Sr4BiTe2Br (space group I4/mmm), I substituting for Br, 1 in 4
functional: N12
theoretical largest gap near EF: 0.880 eV
theoretical energy of the lowest unoccupied state relative to the highest occupied state: 0.880 eV

AsS (space group P212121), neutral S interstitial, 32-atom cell
functional: r2SCAN+D3(BJ)
theoretical largest gap near EF: 1.560 eV
theoretical energy of the lowest unoccupied state relative to the highest occupied state: 1.560 eV
observed: undoped AsS (α-realgar, P21/c): band gap = 2.4 eV